DFT results

1. hexagonal Mn₅Si₃: GGA-PBE (remark: in its own antiferromagnetic order) net magnetic moment 0.00 μB per atom
2. Ba₂GdNbO₆ (barium gadolinium niobate) in I4/m, #87: PBE+D3 spin moment of Gd 6.77 μB